First-principles data

When the arsenic–bismuth complex (As_{Ge}–Bi_{Ge}) in α-Ge (total spin moment of 1 μB in the +1 charge state and 0 μB in the 0 charge state) is calculated with HISS (remark: one charge is never the lowest (negative U); it has rearranged away from the named sites; this method missed its lab check), the (1+/0) charge transition level above the VBM is 0.41 eV and the (1+/0) charge transition level below the CBM is 0.66 eV.

We ran HSE06 ΔSCF on r2SCAN+rVV10 geometries on a C atom (in a molecule with no bond to the surface; bonded to 2 H, C and Ru; one of 2 alike) of intact adsorbed tricarbonyl(2,3-dimethylbutadiene)ruthenium on hydroxylated α-Al2O3(0001) termination with 15.3 μ-OH/nm² (adsorption density 0.73 nm⁻²) (remark: its lab check passed, but had no case like this) and found that its binding energy Eb of the carbon 1s level with respect to the vacuum level of the surface without adsorbates (calibrated to one measured line) is 288.53 eV.